First-principles data

According to r2SCAN+rVV10, ZnGeSe₃ (C222₁, orthorhombic) has a density of 5.04 g/cm³, an energy above competing phases of 10 meV/atom and a cohesive energy of 3.27 eV/atom.